First-principles data

A Mo atom (bonded to 6 C, and to 4 Mo of the surface) of intact adsorbed Mo(C6H6)2 on bare Mo(110) (coverage 0.89 per nm²) was studied in r²SCAN on r²SCAN+rVV10 geometries (remark: partly dissociated, with a bond stretched by over 18%), where its ground-state Bader charge of Mo equals 0.79 e, its Bader atomic charge q(Mo) in the core-hole final state, hole charge counted equals 0.35 e and its screening electrons gained by the adsorbate with the core hole (Bader count, which overstates charge transfer) equals 1.16.